Calculated properties

* VNbO4 [Pc]: DFT-PBEsol electronic DOS in a window of about ±0.4 eV centered on the Fermi energy 0.404 states/eV per atom, spin polarization around the Fermi energy 68.89 %, highest spin moment of any atom 1.621 μ_B